DFT results

| Crystal | Case | Functional | Remark | Initial-state O 1s core-level shift (CLS) from the mean O binding energy in the defect-free film [eV] | Change in the atom's initial-state O 1s binding energy on introducing the defect [eV] |
|---|---|---|---|---|---|
| a-GaZnO (Ga:Zn = 1:5) | O atom (bonded to 1 Ga and 3 Zn; 2.49 Å from the defect) at interstitial H (charge -1; as H on metal; nearest metals Zn at 1.6 Å, Zn at 1.7 Å, Zn at 2.7 Å, Zn at 2.9 Å and Zn at 3.0 Å) | r2SCAN meta-GGA | not checked against measurements; a learned potential made the glass; usually not the lowest form at this charge; includes a lasting rearrangement of the glass; without the cell's charged background, about 0.2 eV higher per unit of positive charge; with the core hole its sign may differ | 0.12 | -0.16 |
| amorphous InGaZnO_x (In/Ga/Zn molar ratio 1/4/1) | O atom (bonded to 3 Ga; 2.43 Å from the defect) at interstitial H (charge -1; as H on metal; nearest metals Ga at 1.6 Å, Ga at 1.6 Å, Ga at 2.5 Å, Ga at 3.1 Å and Ga at 3.3 Å) | r2SCAN meta-GGA | not checked against measurements; a learned potential made the glass; usually not the lowest form at this charge; includes a lasting rearrangement of the glass; without the cell's charged background, about 0.2 eV higher per unit of positive charge; with the core hole its sign may differ | -0.23 | -0.24 |
| amorphous Ga-Zn oxide (Ga:Zn = 1:2) | O atom (neighbours Ga at 1.85 Å (which has 4 O), Zn at 1.90 Å (4 O), Zn at 1.97 Å (4 O); 3.88 Å from the defect) at interstitial H (charge -1; as H on metal; nearest metals Ga at 1.6 Å, Ga at 2.4 Å, Zn at 3.0 Å, Zn at 3.2 Å and Zn at 3.3 Å) | r2SCAN meta-GGA | not checked against measurements; a learned potential made the glass; usually not the lowest form at this charge; includes a lasting rearrangement of the glass; without the cell's charged background, about 0.2 eV higher per unit of positive charge; with the core hole its sign may differ | -0.37 | -0.42 |
| a-InGaO (In:Ga = 1:1) | O atom (bonded to 2 In and 1 Ga; 2.60 Å from the defect) at interstitial H (charge -1; as H on metal; nearest metals Ga at 1.5 Å, In at 2.3 Å, Ga at 3.2 Å, In at 3.3 Å and Ga at 3.3 Å) | r2SCAN meta-GGA | not checked against measurements; a learned potential made the glass; usually not the lowest form at this charge; without the cell's charged background, about 0.2 eV higher per unit of positive charge; with the core hole its sign may differ | -0.01 | -0.02 |
| amorphous InGaZnO_x (In/Ga/Zn molar ratio 1/3/2) | O atom (neighbours Ga at 1.87 Å (which has 4 O), Ga at 1.89 Å (4 O), Zn at 2.10 Å (4 O); 2.52 Å from the defect) at an O vacancy with one H 3.9 Å away (charge -1; as H on metal; the missing O was bonded to 2 Ga and 1 Zn; the metals nearest to the vacant site are Zn at 1.2 Å, Ga at 1.8 Å, Ga at 2.2 Å, Zn at 3.1 Å and Zn at 3.6 Å) | r2SCAN meta-GGA | not checked against measurements; a learned potential made the glass; metals trap two of the electrons, and in HSE06 such forms are almost never as stable as charge +1; includes a lasting rearrangement of the glass; without the cell's charged background, about 0.2 eV higher per unit of positive charge; with the core hole its sign may differ | 0.16 | 0.96 |
| amorphous In-Ga-Zn oxide (In:Ga:Zn = 10:1:1) | O atom (bonded to 3 In and 1 Zn; 2.85 Å from the defect) at an O vacancy (charge +2; the missing O was bonded to 3 In and 1 Zn; nearest metals In at 2.0 Å, Zn at 2.2 Å, In at 2.2 Å, In at 2.9 Å and Zn at 3.1 Å) | r2SCAN meta-GGA | not checked against measurements; a learned potential made the glass; includes a lasting rearrangement of the glass; without the cell's charged background, about 0.2 eV higher per unit of positive charge; with the core hole its sign may differ | 0.48 | 0.20 |
| amorphous In-Zn oxide (In:Zn = 5:1) | O atom (bonded to 3 In and 1 Zn; 3.92 Å from the defect) at two interstitial H from a split H2 (charge 0; as one H on metal and a hydroxyl; the metals nearest to either H are In at 1.8 Å, Zn at 2.3 Å, Zn at 2.4 Å, In at 2.8 Å and In at 2.8 Å) | r2SCAN meta-GGA | not checked against measurements; a learned potential made the glass; with the core hole its sign may differ | 0.50 | -0.12 |
| amorphous In-Ga-Zn oxide (In:Ga:Zn = 3:2:1) | O atom (neighbours Ga at 1.89 Å (which has 4 O), Ga at 1.93 Å (3 O), Zn at 2.02 Å (5 O), In at 2.35 Å (5 O); 2.51 Å from the defect) at an O vacancy holding one H (charge +1; as H on metal; the missing O was bonded to 2 In, 1 Ga and 1 Zn; nearest metals Ga at 1.9 Å, Zn at 2.1 Å, In at 2.3 Å, In at 2.7 Å and In at 3.2 Å) | r2SCAN meta-GGA | not checked against measurements; a learned potential made the glass; without the cell's charged background, about 0.2 eV higher per unit of positive charge; with the core hole its sign may differ | 0.45 | 0.36 |